Simulation summary

| formula | case | functional | remark | forward activation barrier from the adsorbed reactant [eV] | saddle-point energy with respect to the gaseous reactant [eV] |
|---|---|---|---|---|---|
| reaction Ru(dmpd)2* → Ru(CH3C(CH)CHC(CH2)CH3)(dmpd)* + H* on Ru(0001) precovered with 7.5 NH per nm² | 1.59 nm² cell, dmpd: 2,4-dimethylpentadienyl | rev-vdW-DF2 | this method missed its lab check on clean surfaces' barriers; the barrier may be too high, as the path starts above the reactants' lowest state | 0.58 | 0.32 |